Simulation summary

Calculations on the band of the Si-O stretch of OH bonded to Si (mixed with the motion of the slab's own bonds; 2 modes per cell) at the reacting site after the step O-H* + Si(nPr)Cl3 → O-Si(nPr)Cl2* + HCl on α-cristobalite SiO2(101) slab bearing 4.9 single silanols (≡Si-OH) per square nanometer of surface (1.6 nm² cell) with r²SCAN+rVV10 (remark: the product may have lower forms) yield a mean length of the stretching bonds of 1.618 Å, a Cartesian force constant between the bond's two atoms (along the bond) of 28.2 eV/Å² and a share of the named motion in the band of 80 %.